Simulation summary

wolfram (Im$\bar{3}$m), H–vacancy complex, H coordinated by 5 W
functional: RPBE on rescaled r2SCAN geometries
remark: it has a very soft mode at the vacancy, so its vibrations are rough
binding energy of interstitial H to the vacancy (positive if they attract, with zero-point energy from r2SCAN): 1.33 eV

platinum dialuminide (Fm$\bar{3}$m), H bound to the Pt vacancy, H coordinated by 2 Al
functional: PBEsol on rescaled r2SCAN geometries
remark: not checked against measurements
binding energy of interstitial H to the vacancy (positive if they attract, without zero-point energy): 0.46 eV
binding energy of interstitial H to the vacancy (positive if they attract, with zero-point energy from r2SCAN): 0.47 eV

molybdenum hemicarbide (Pbcn), H bound to the C vacancy, H coordinated by 6 Mo
functional: RPBE on rescaled r2SCAN geometries
remark: not checked against measurements
binding energy of interstitial H to the vacancy (positive if they attract, without zero-point energy): 0.60 eV
binding energy of interstitial H to the vacancy (positive if they attract, with zero-point energy from r2SCAN): 0.58 eV

purple gold (Fm$\bar{3}$m), H bound to the Au vacancy, H coordinated by 4 Al
functional: PBEsol on rescaled r2SCAN geometries
remark: not checked against measurements
binding energy of interstitial H to the vacancy (positive if they attract, without zero-point energy): 0.91 eV
binding energy of interstitial H to the vacancy (positive if they attract, with zero-point energy from r2SCAN): 1.00 eV

VC (Fm-3m), H trapped at a vacancy of V, H next to 5 V, host C displaced off the lattice sites
functional: PBEsol on rescaled r2SCAN geometries
remark: not checked against measurements; run without spin, though r2SCAN would give the crystal moments; the lone vacancy reconstructs, with host C displaced off the lattice sites
binding energy of interstitial H to the vacancy (positive if they attract, without zero-point energy): 2.05 eV
binding energy of interstitial H to the vacancy (positive if they attract, with zero-point energy from r2SCAN): 2.19 eV

zirconium boride (P6/mmm), H bound to the Zr vacancy, H coordinated by 1 B
functional: PBEsol on rescaled r2SCAN geometries
remark: not checked against measurements
binding energy of interstitial H to the vacancy (positive if they attract, without zero-point energy): 1.21 eV
binding energy of interstitial H to the vacancy (positive if they attract, with zero-point energy from r2SCAN): 1.25 eV

ruthenium oxide (P4$_2$/mnm), H bound to the Ru vacancy, H coordinated by 1 O
functional: RPBE on rescaled r2SCAN geometries
remark: not checked against measurements; run without spin, though r2SCAN would give the crystal moments
binding energy of interstitial H to the vacancy (positive if they attract, without zero-point energy): 1.06 eV

molybdenum monophosphide (P$\bar{6}$m2), H bound to the Mo vacancy, H coordinated by 2 Mo
functional: PBEsol on rescaled r2SCAN geometries
remark: not checked against measurements
binding energy of interstitial H to the vacancy (positive if they attract, without zero-point energy): 0.50 eV
binding energy of interstitial H to the vacancy (positive if they attract, with zero-point energy from r2SCAN): 0.52 eV